Compound & Space group & Method & Remark & Mixing enthalpy with respect to Cmmm Co$_4$HfZrSi$_4$ and Cmmm Co$_4$HfZrGe$_4$ [meV/atom] \\
\hline
Co$_4$HfZrSi$_2$Ge$_2$ & Amm2 & LAK & doubtful: it includes the strain energy of another functional's geometry & 5.339 \\